Simulation summary

formula	symmetry	system	theory	remark	result	experimental value
monoclinic Al3Ga3As4P2	Cm, #8	-	DFT (PBE)	-	hole effective mass (harmonic mean over directions) 0.191 m0	-
ReO3-type WO3	-	+0.5% biaxial strain in the (001) plane	DFT (PBEsol)	doubtful	hole effective mass (harmonic mean over directions) 1.698 m0	-
monoclinic ordered Sc0.4In0.4Al0.2N	C2/m, #12	+1.5% uniaxial strain along [010], other dimensions held	DFT (r2SCAN)	-	hole effective mass (harmonic mean over directions) 0.726 m0; strain-induced change in total energy 2.882 meV/atom; uniaxial stress σ (positive in tension) 5.752 GPa	-
cubic diamond (C)	-	at 4 GPa	SCC-DFTB (tight binding)	-	hole effective mass (harmonic mean over directions) 0.437 m0	C (diamond, Fd-3m): hole mass 1.1 m_e (single crystal, effective mass from Hall data, natural p-type, Hall measurements)
rhombohedral ordered ZnSn0.5Si0.5O3	R3, #146	-	DFT (PBEsol)	-	hole effective mass (harmonic mean over directions) 2.190 m0	-
GeS	-	ultrathin sheet, on the lattice of SnS	DFT (LDA)	doubtful	hole effective mass (harmonic mean over directions) 1.293 m0	-
Ba2ZrSnO6	P4/mmm	-	DFT (PBE)	-	hole effective mass (harmonic mean over directions) 1.257 m0	-
monoclinic B3Al2Sb5	C2, #5	-	DFT (r2SCAN)	-	hole effective mass (harmonic mean over directions) 0.186 m0	-
HfSn3Se6S2	-	ultrathin sheet, -1.5% biaxial strain in its plane	DFT (PBEsol)	doubtful: the gap is so narrow that the bands may be inverted	hole effective mass (harmonic mean over directions) 0.406 m0	-
trigonal GeC5	P3m1, #156	+2.4% biaxial strain in the (0001) plane	DFT (PBEsol)	-	hole effective mass (harmonic mean over directions) 0.440 m0; strain-induced change in total energy 18.26 meV/atom; mean in-plane stress σ∥ (positive = tensile) 15.43 GPa	-
hexagonal BN	-	at 3 GPa	GFN1-xTB (tight binding)	doubtful	hole effective mass (harmonic mean over directions) 1.282 m0	-
triclinic SiO2	P1, #1	-2% biaxial strain in the (001) plane	DFT (PBEsol)	doubtful	hole effective mass (harmonic mean over directions) 5.774 m0	-